formula & symmetry & case & method & remark & result \\
\hline
RuBr⁻ formation by electron attachment to gas-phase RuBr2 with loss of a neutral bromine atom & - & - & CCSD(T)//ωB97X-D3(BJ) & not checked against measurements & thermochemical threshold energy at 0 K 1.82 eV \\
hydroxylated α-Al2O3(0001), with 15.3 bridging OH per nm² & - & reaction O-AlMe2* + O → O-AlMe(CH2)* + OH (hydrogen abstraction by a radical; following O-H* + AlMe3 → O-AlMe2* + CH4; the grafted Al is bonded to one O and one OH of the surface), 1.37 nm² cell & rev-vdW-DF2//r2SCAN+rVV10 & not checked against measurements & adsorption energy before reaction (negative if bound) -0.30 eV; reaction energy (from the separated reactants to the separated products) -0.29 eV; reaction energy (from the separated reactants to the separated products, at the best site found) -0.36 eV \\
electron-induced heterolytic cleavage RhF2 → RhF⁺ + F⁻ in the gas phase & - & - & PBE0-D3(BJ)//ωB97X-D3(BJ) & not checked against measurements & thermochemical threshold energy at 0 K 10.24 eV \\
a 2-atom Rh cluster on monolayer h-BN & - & lowest form found, unreacted with the surface & rev-vdW-DF2 & the same calculation in r2SCAN+rVV10 missed its lab check & binding energy per atom against isolated adatoms (positive if bound) 0.92 eV; energy to detach one atom as an isolated adatom 1.84 eV; energy per atom relative to the bulk metal 3.83 eV; binding energy per atom against free atoms (positive if bound) 2.28 eV \\
niobium disilicide (NbSi2) & P6222 & silicon self-interstitial (Si_i) & RPBE & the same calculation in r2SCAN missed its lab check on diffusion in compounds & migration barrier (in the basal plane) 0.48 eV; activation energy of diffusion, formation plus migration (in the basal plane, stoichiometric crystal at 300 °C) 3.69 eV; migration barrier (along c) 0.48 eV; activation energy of diffusion, formation plus migration (along c, stoichiometric crystal at 300 °C) 3.69 eV \\
Ta vacancy on Si-terminated C40 TaSi2(10-12) & - & most stable bulk-truncated termination & PBEsol & the same calculation in r2SCAN missed its lab check on pure metals' adatoms; a lower path may exist; uses lower magnetic states in which it wasn't relaxed; this ideal face wouldn't be stable in equilibrium & migration barrier (along [010]) 3.83 eV; activation energy of diffusion, formation plus migration (along [010], stoichiometric crystal at 300 °C) 5.12 eV \\
the gas-phase reaction ZrCl3(Me-amd) → ZrCl2(Me-amd) + Cl & - & Me-amd: N,N'-dimethylacetamidinato & CCSD(T)//PBE0-D3(BJ) & not checked against measurements & bond dissociation enthalpy at 298 K 456.4 kJ/mol \\
amorphous TiO2 with 4.1 OH per nm² & - & reaction O-H* + HfCl4 → O-HfCl3* + HCl at a full inhibitor layer of ethanol (bound by EtOH + OH* → C2H5O* + H2O; 4.1 per nm²), less one molecule per cell,, 1.46 nm² cell, gas at 10 Pa & transition-state theory on rev-vdW-DF2//r2SCAN+rVV10 & not checked against measurements; from a constrained structure, not a true saddle; one patch of a glass that a learned potential made; the products lie above the transition state; with estimated vibrations & log10 of the net rate per site in s⁻¹, ignoring competing reactions (150 °C) 1.0; log10 of the net rate per site in s⁻¹, ignoring competing reactions (250 °C) 3.6; log10 of the net rate per site in s⁻¹, ignoring competing reactions (350 °C) 4.1 \\
amorphous In-Ga-Zn-O (In:Ga:Zn = 5:1:3) & - & In atom (with a share of the trapped electrons; neighbours O at 2.11, 2.23, 2.27 and 2.43 Å; nearest metal In at 2.82 Å; 4.17 Å from the defect) at interstitial H (charge -1; as a hydroxyl; nearest metals In at 2.4 Å, In at 2.6 Å, In at 2.6 Å, Ga at 2.7 Å and In at 3.0 Å) & r2SCAN & not checked against measurements; a learned potential made the glass; the structure isn't a minimum in HSE06; it may ionize in a larger cell; metals trap two of the electrons, and in HSE06 such forms are almost never as stable as charge +1; without the cell's charged background, about 0.2 eV higher per unit of positive charge; with the core hole its sign may differ & initial-state In 1s binding-energy shift (relative to its element's mean in the defect-free film) 0.17 eV; initial-state In 1s binding-energy shift (relative to the same atom without the defect) 0.01 eV \\
TiN(100) (clean surface) & - & reaction [C4H9S]* + Ru(PhEt)(Et-chd) → [C4H9S]Ru(PhEt)* + Et-chd (Ru(PhEt)(Et-chd) = (1-ethyl-1,4-cyclohexadiene)(ethylbenzene)ruthenium) at a full inhibitor layer of butanethiol (bound by BuSH → C4H9S* + ½ H2; 5.6 per nm²), lateral cell area 1.78 nm², under 10 Pa of gas & transition-state theory on optB88-vdW//r2SCAN+rVV10 & not checked against measurements; from a constrained structure, not a true saddle; its electronic state is in doubt; the final products' energy is unknown; the reference layer relaxed to a lower form; with estimated vibrations & log10 of the net rate per site in s⁻¹, ignoring competing reactions (150 °C) -72.2; log10 of the net rate per site in s⁻¹, ignoring competing reactions (250 °C) -58.7; log10 of the net rate per site in s⁻¹, ignoring competing reactions (350 °C) -49.4 \\
gaseous Ga(NH2) & - & name: amidogallium & ωB97M-V//ωB97X-D3(BJ) & - & Ga 4s share of the orbital emptied by vertical ionization 52 %; N 2p share of the orbital emptied by vertical ionization 19 %; Ga 4p share of the orbital emptied by vertical ionization 16 %; N 2s share of the orbital emptied by vertical ionization 6 %; root-mean-square radius of the orbital emptied by vertical ionization 1.7 Å \\
adsorbed H atom on CH2CHCH2-precovered Mo(110), CH2CHCH2 precoverage 1.8 × 10¹⁴ cm⁻² & - & 1.12 nm² surface supercell & rev-vdW-DF2 & this method missed its lab check on clean surfaces & formation energy (against H2(g)) -0.75 eV; change in adsorption energy from the clean surface (positive if weaker) -0.04 eV \\
InGaZnO4 in a low-density amorphous state at 5.53 g/cm³ & - & Zn atom (bonded to 4 O; 2.65 Å from the defect) at an O vacancy holding two H (charge +2; as one H on metal and a hydroxyl; the missing O was bonded to 2 In, 1 Ga and 1 Zn; nearest metals Ga at 1.7 Å, Zn at 2.0 Å, In at 2.6 Å, In at 2.9 Å and Ga at 3.1 Å) & r2SCAN & such values missed their lab check; a learned potential made the glass & quadrupole coupling C_Q of ⁶⁷Zn 20.4 MHz; field-gradient asymmetry η 0.45 \\
amorphous In2O3 & - & In atom (bonded to 6 O; 3.90 Å from the defect) at interstitial H (charge -1; as a hydroxyl; nearest metals In at 2.6 Å, In at 2.7 Å, In at 3.0 Å, In at 3.1 Å and In at 3.2 Å) & r2SCAN & not checked against measurements; a learned potential made the glass; it may ionize in a larger cell; metals trap two of the electrons, and in HSE06 such forms are almost never as stable as charge +1; includes a lasting rearrangement of the glass; without the cell's charged background, about 0.2 eV higher per unit of positive charge; with the core hole its sign may differ & initial-state In 1s binding-energy shift (relative to its element's mean in the defect-free film) -0.32 eV; initial-state In 1s binding-energy shift (relative to the same atom without the defect) 0.14 eV \\
HfBr4 adsorbed on bare Cu2O(111) & - & coverage 0.81 per nm², intact & RPBE-D3//r2SCAN+rVV10 & not checked against measurements; partly dissociated, with a bond stretched by over 18%; the gap nearly closes, so it's sensitive to the cell and method; the surface is metastable, as it has a lower form; a bond of the surface opens & adsorption energy (negative if bound) -4.04 eV \\
Ti adatom on free-standing monolayer SnS (puckered) & - & - & HSE06 & the same atoms are lower as another defect; an unsure charge correction; such values missed their lab check & transition level above valence band (+2/+1) 1.08 eV; transition level below conduction band (+2/+1) 1.15 eV; transition level relative to the vacuum level (+2/+1) -4.13 eV \\
bare Ru(0001) slab & - & reaction Hf(NMe2)4 → C8H23HfN4* + H* (by C-H scission; Hf(NMe2)4 = tetrakis(dimethylamido)hafnium) at a full inhibitor layer of butanethiol (bound by BuSH → C4H9S* + ½ H2; 5.7 per nm²), lateral cell area 1.57 nm², under 10 Pa of gas & transition-state theory on r2SCAN+rVV10 & not checked against measurements; a surface atom is drawn up, over an unknown barrier; from a constrained structure, not a true saddle; with estimated vibrations & Arrhenius activation energy of the reaction from the adsorbed state (250 °C) 4.83 eV; log10 of the prefactor of the reaction from the adsorbed state in s⁻¹ (250 °C) 8.6; log10 of the rate constant of the reaction from the adsorbed state in s⁻¹ (250 °C) -37.9; log10 of the reaction probability per collision (250 °C) -52.5 \\
oxygen vacancy (V_O) in amorphous indium gallium zinc oxide with In:Ga:Zn = 2:1:3 & - & independent structural model 2 with 162 atoms & HSE06 (relaxed in HSE06) & a learned potential made the glass; not checked against measurements; the RPA puts such levels lower in energy & transition level below conduction band (+2/0, between each charge's most stable site) -0.35 eV \\
α-cristobalite SiO2(101) carrying 4.9 Q3 silanols per nm², with 4.9 OH per nm² exchanged for Cl & - & reaction OH(surface) + 1/2 Cl2(g) → Cl(surface) + 1/2 O2(g) + 1/2 H2(g), surface unit cell of 1.63 nm² & HSE06//r2SCAN+rVV10 & not checked against measurements & mean reaction energy (from zero up to this coverage) 1.83 eV \\
bare TiN(100) substrate compared with an amorphous Si3N4 substrate exposing 4.3 NH2 and 4.3 NH sites per nm² & - & initial uptake of tricarbonyl(1,3-cyclohexadiene)ruthenium after the inhibitor butanal (100 Pa; a layer with a one-molecule gap in each cell wherever it stays), under 10 Pa of precursor & transition-state theory on optB88-vdW//r2SCAN+rVV10 (no better than guessing on published processes) & r2SCAN+rVV10 missed its lab check on sticking probabilities; first steps on ideal surfaces, not a film's selectivity; one patch of a glass that a learned potential made; the slab has a lower form; this approach missed its lab check on selectivity; uptake on TiN(100) is rough & log10 of the uptake rate on TiN(100) over that on Si3N4 (350 °C) -6.5 \\
Ti(0001)-supported Cu5 cluster & - & lowest-energy structure lying parallel to the surface & PBEsol & the program warned about an electronic state; the slab's magnetism may be an artefact & shortest Cu-Cu distance within the cluster 2.54 Å; shortest distance to a surface Ti atom 2.38 Å; net Hirshfeld spin moment on the cluster 0.0 μB; adhesion energy against the free cluster frozen in this shape (positive if bound) 13.21 eV \\
a-Si4O5N2 & - & one H2O molecule, min.-energy site, 1 cell, d(center–nearest atom) = 2.82 Å in pristine glass, min. contact d(H···O) = 2.04 Å & r2SCAN+rVV10 & not checked against measurements; a learned potential made the glass; for the intact gas, which may also react with the glass & solution energy (from the free gas, negative if bound) -0.58 eV; zero-point correction to the solution energy 0.09 eV \\
monoclinic HfO2 & P21/c & La on Hf's site & r2SCAN with HSE06 band edges + a polaron self-interaction correction & a charge may not be stable; this method missed its lab check on levels & zero phonon line (electron capture at charge 0) 4.89 eV; relaxation energy (electron capture at charge 0) 1.23 eV; mean phonon energy (electron capture at charge 0) 54 meV; lower bound on the Huang Rhys factor (electron capture at charge 0) 22.7; classical barrier to nonradiative capture (electron capture at charge 0) 2.71 eV; emission width at 300 K (electron capture at charge 0) 0.69 eV \\
the gas-phase reaction Al(iPr-amd)I2 → AlI2 + iPr-amd & - & iPr-amd: N,N'-diisopropylacetamidinate & ωB97M(2)//PBE0-D3(BJ) & not checked against measurements & reaction enthalpy at 298 K 520.2 kJ/mol \\
one nickel atom on an unsupported 1T-phase HfSe2 monolayer with one selenium vacancy on the upper side & - & at its adsorption site for approach from above, sheet supercell of 47 atoms & HSE06+rVV10 on r2SCAN+rVV10 geometries & - & highest filled level relative to the vacuum (on the atom's side) -6.21 eV; lowest empty level relative to the vacuum (on the atom's side) -4.73 eV \\
gas-phase dissociation Hf(NH2)3(NMe2)⁺ → Hf(NH2)2(NMe2)⁺ + NH2 & - & - & ωB97M-V//ωB97X-D3(BJ) & not checked against measurements & dissociation energy at 0 K 2.98 eV \\
amorphous Ta2O5 with 4.7 OH per nm² & - & band of the O-H stretch of OH bonded to two Ta (the higher in wavenumber of 2 such; one mode per cell), 1.3 nm² cell & PBEsol & not checked against measurements; one small patch, and a learned potential made the glass; rough, from few k-points & infrared intensity (per cell, summed over both in-plane directions) 27 km/mol \\
monoclinic ZrO2 & P21/c & La on Zr's site next to interstitial H, charge -2, C1 symmetry, local vibrational mode: the highest of 3 & r2SCAN & - & isotope shift of the harmonic wavenumber (D in place of the defect's H) -364.6 cm-1; harmonic H/D wavenumber ratio (D in place of the defect's H) 1.387 \\
H-saturated Si(100)-(2×1) dimer surface, one H per dimer atom & - & reaction Si-H* + Ir(acac)3 → Si-Ir(acac)2* + Hacac (ligand exchange on a hydrogen-ended surface), surface cell area 1.18 nm² & HSE06-D3(BJ)//r2SCAN+rVV10 with a ωB97M-V cluster correction & not checked against measurements; a structure isn't fully relaxed; crowded by its periodic images & transition-state energy (relative to the separated reactants) 1.02 eV \\
amorphous In-Ga oxide (In:Ga = 1:1) & - & O vacancy (charge +1; the missing O was bonded to 3 Ga; nearest metals Ga at 2.0 Å, Ga at 2.0 Å, Ga at 2.4 Å, In at 3.4 Å and Ga at 3.7 Å) & r2SCAN & not checked against measurements; a learned potential made the glass; it may ionize in a larger cell; this form is never the stable one in HSE06 & standard deviation of the whole ESR pattern from In, Ga and H hyperfine splittings 142.4 mT; standard deviation of the whole ESR pattern from In, Ga and H hyperfine splittings (without the nucleus that adds most) 38.6 mT; participation ratio of the spin (as a share of a cell of about 180 atoms) 0.022 \\
tantalum nitride (TaN) & P-6m2 & substrate-free layer, 0.43 nm thick, parallel to the (0001) plane, 3 atomic layers, Ta-terminated on both sides, T = 300 K, transport along [11-20] & r2SCAN & not checked against measurements; magnetic here, unlike the bulk, perhaps spuriously; functionals differ widely on its moments & ballistic conductance per width 6.90 G₀/nm; ballistic conductance per cross-sectional area 1.23 ×10¹⁵ S/m²; ratio to the bulk's ballistic conductance per area 34.5; ratio to the bulk's conductivity (at the same constant relaxation time) 30.2; share of the ballistic conductance in the majority spin channel 26 % \\
oxygen interstitial (O_i) in amorphous Ga-Zn oxide with Ga:Zn = 1:5 & - & site that at defect charge 0 hosts a peroxo group, with two O–Zn bonds of 1.94 and 2.00 Å from one O and two of 1.96 and 1.97 Å from the other & r2SCAN & a learned potential made the glass; not checked against measurements, and a related check on crystals missed; the RPA puts such levels lower in energy; one site in one model & transition level below conduction band (0/-2) 0.91 eV \\